When In-site P (PIn) in InSb is calculated with DFT-HSE06, the nearest-neighbor P-Sb distance (charge state +2) is 2.64 Å and the off-centre displacement of the P atom at charge +2 is 0.00 Å.